Within r2SCAN on HSE06 geometries, a Co dopant on a Hf site (CoHf) in monoclinic HfO2 (charge +1, spin 1, about C1 symmetry, nucleus: Hf with 7 O at 2.03 to 2.37 Å, 4.1 Å from the atom with the most spin) (remark: hardly checked against measurements for such a metal; a lower, rearranged state exists; the ground state is unsure; the isotropic part lacks core polarization) is found to have an isotropic ¹⁷⁷Hf hyperfine coupling a of -6.18 MHz and an axial ¹⁷⁷Hf hyperfine coupling b (A∥ = a + 2b) of -0.35 MHz.